Q: What does HSE06 give for an O vacancy with added F near the interface of Al2O3 on In0.5Ga0.5As(110) (0.3 Å into the amorphous Al2O3 from interface 1, the upper (110) face of In0.5Ga0.5As against Al2O3) (remark: one site in one model; one charge is only metastable; the glass itself may hold the carrier; this method missed its lab check)?
A: The transition level above valence band of In0.5Ga0.5As (+1/0) is 1.02 eV, the transition level above valence band of In0.5Ga0.5As (+1/-1) is 1.00 eV and the transition level above valence band of In0.5Ga0.5As (0/-1) is 0.98 eV.